We ran optB88-vdW//r2SCAN+rVV10 on the reaction WF6 → WF5* + F* at a full inhibitor layer of acetic acid (bound by AcOH + OH* → C2H3O2* + H2O; 3.4 per nm²) on amorphous SiO₂ surface with an OH density of 4.1 nm⁻² (simulation cell cross-section 1.45 nm²) (remark: not checked against measurements; one patch of a glass that a learned potential made; the slab has a lower form) and found that its energy of the transition state with respect to the separated reactants is 0.67 eV, its barrier height measured from the adsorbed state is 1.18 eV and its increase in TS energy caused by the inhibitor, relative to the uninhibited surface, each at its best site is 0.28 eV.
When the reaction Ru(PhEt)(Et-chd) → Ru(PhEt)* + Et-chd (Ru(PhEt)(Et-chd) = (1-ethyl-1,4-cyclohexadiene)(ethylbenzene)ruthenium) at a full inhibitor layer of butanal (bound by butanal → C4H8O*; 0.9 per nm²) on amorphous Si₃N₄ with 4.3×10¹⁴ cm⁻² NH₂ and 4.3×10¹⁴ cm⁻² NH (simulation cell cross-section 1.16 nm²) is calculated with HSE06-D3(BJ)//r2SCAN+rVV10 (remark: not checked against measurements; from a constrained structure, not a true saddle; its edge-sharing tetrahedra may be unusually reactive; one patch of a glass that a learned potential made; the slab has a lower form), the energy of the transition state with respect to the separated reactants is 0.68 eV, the barrier height measured from the adsorbed state is 1.85 eV and the increase in TS energy caused by the inhibitor, relative to the uninhibited surface, each at its best site is -0.14 eV.
We ran rev-vdW-DF2//r2SCAN+rVV10 on the reaction Hf(NMe2)4 → C8H23HfN4* + H* (by C-H scission; Hf(NMe2)4 = tetrakis(dimethylamido)hafnium) at a full inhibitor layer of butylamine (bound by BuNH2 → C4H10N* + ½ H2; 2.5 per nm²) on bare (0001) face of ruthenium (simulation cell cross-section 1.57 nm²) (remark: not checked against measurements) and found that its energy of the transition state with respect to the separated reactants is 0.38 eV, its barrier height measured from the adsorbed state is 1.22 eV, its increase in TS energy caused by the inhibitor, relative to the uninhibited surface, each at its best site is 3.22 eV and its reaction energy to the adsorbed products, relative to the separated reactants is -0.22 eV.